Simulation summary

HSE06 predicts that a Si dangling bond (backed by two Si and one Ge) with B in place of the Si near the interface of HfO2/SiO2 on Si0.75Ge0.25(001) strained to Si (0.5 Å deep in Si$_{0.75}$Ge$_{0.25}$, from interface 1 at its top (001) face bordering SiO$_{2}$) (remark: one site in one model; shallow levels aren't counted) has a q(E$_{F}$ = E$_{VBM}$), Si$_{0.75}$Ge$_{0.25}$ of 0.00 e and a most stable defect charge when the Fermi energy is at the bottom of the Si$_{0.75}$Ge$_{0.25}$ conduction band of -1 e.

r2SCAN predicts that V_Ge near the SiO$_{2}$/Si$_{0.75}$Ge$_{0.25}$(110) interface with Si$_{0.75}$Ge$_{0.25}$ coherently strained to Si (d = 2.8 Å from interface 1 into Si$_{0.75}$Ge$_{0.25}$, NN: 4 Si) (remark: one site in one model; shallow levels aren't counted; the defect moves or rebonds away from this site; includes a wider rearrangement of the stack; its rebonding leaves an atom further out short of a bond) has a q(E$_{F}$ = E$_{VBM}$), Si$_{0.75}$Ge$_{0.25}$ of 0.00 e and a most stable defect charge when the Fermi energy is at the bottom of the Si$_{0.75}$Ge$_{0.25}$ conduction band of -3 e.

HISS gives S on Si's site near the interface of pseudomorphic Si0.75Ge0.25 on Si(001) (2.1 Å into the Si0.75Ge0.25 from interface 1, at a site bonded to 4 Si) (remark: one site in one model; shallow levels aren't counted) a q(E$_{F}$ = E$_{VBM}$), Si$_{0.75}$Ge$_{0.25}$ of 2 e and a most stable defect charge when the Fermi energy is at the bottom of the Si$_{0.75}$Ge$_{0.25}$ conduction band of 0.00 e.